r2SCAN+rVV10 run on α-Hg2MoO4 in C2/c finished: effective hole mass m_h* along the direction of largest mass = 1.09 m_e, energy separation between the highest and second-highest valence bands at the VBM k-point = 0.90 eV, minimum energy separation to the next conduction band for states near the CBM = 0.00 eV, smallest separation ΔE_min to the next band for near-edge hole states = 0.68 eV, abs(E_c↑ − E_c↓) = 0.00 eV, abs(E_v↑ − E_v↓) = 0.00 eV
a calculation of effective masses (r2SCAN on HSE06+D3's structure, without spin-orbit coupling) run on AsBr2Sc3Se2 in Immm (remark: or more) finished: effective hole mass m_h* along the direction of largest mass = 50 m_e
r2SCAN+rVV10 run on NiS4SiTl2 in I4/mcm finished: effective hole mass m_h* along the direction of largest mass = 1.63 m_e, energy separation between the highest and second-highest valence bands at the VBM k-point = 0.29 eV, max(⟨m_e*⟩, ⟨m_h*⟩) = 0.73 m_e, contrast between the preferred directions of electrons and holes = 26.5
DFT-r2SCAN run on alpha-PbO2-type GeO2 finished: effective hole mass m_h* along the direction of largest mass = 12.691 m_e, energy separation between the highest and second-highest valence bands at the VBM k-point = 0.15 eV
DFT-r2SCAN run on O6Sn2TaY in Fm-3m finished: effective hole mass m_h* along the direction of largest mass = 0.49 m_e, energy separation between the highest and second-highest valence bands at the VBM k-point = 0.40 eV, minimum energy separation to the next conduction band for states near the CBM = 1.61 eV, smallest separation ΔE_min to the next band for near-edge hole states = 0.30 eV
DFT-r2SCAN run on GaLiO2 in I-42d finished: effective hole mass m_h* along the direction of largest mass = 2.479 m_e, energy separation between the highest and second-highest valence bands at the VBM k-point = 0.00 eV
DFT-r2SCAN run on Li6CaCd2O6 in R-3 finished: effective hole mass m_h* along the direction of largest mass = 6.34 m_e, energy separation between the highest and second-highest valence bands at the VBM k-point = 0.00 eV, minimum energy separation to the next conduction band for states near the CBM = 3.27 eV, smallest separation ΔE_min to the next band for near-edge hole states = 0.00 eV
r2SCAN+rVV10 run on AsLiSr in Pnma finished: effective hole mass m_h* along the direction of largest mass = 0.967 m_e, energy separation between the highest and second-highest valence bands at the VBM k-point = 0.11 eV, limited electron DOS mass = 0.65 m_e